First-principles data

When an O atom (bonded to 3 In; 2.69 Å from the defect) at an O vacancy holding two H (charge 0; as two H on metals; the missing O was bonded to 2 In and 1 Ga; nearest metals Ga at 1.8 Å, In at 2.3 Å, Zn at 2.8 Å, In at 2.9 Å and Zn at 3.5 Å) in amorphous InGaZnO4 generated with a cooling rate of 270 K/ps is calculated with DFT (r2SCAN) (remark: such values missed their lab check; a learned potential made the glass; includes a lasting rearrangement of the glass), the quadrupole coupling C_Q of ¹⁷O is 5.65 MHz and the field-gradient asymmetry η is 0.35.